DFT results

We ran HSEsol on Ga$_{3}$NPAs (space group P3m1) and found that its computed E$_{g}$ is 0.0 eV.
When AlInO$_{3}$ (space group R3c) (+1.6% (0001) biaxial strain, out-of-plane dimension fixed) is calculated with HSE06@PBE, the computed E$_{g}$ is 3.8 eV.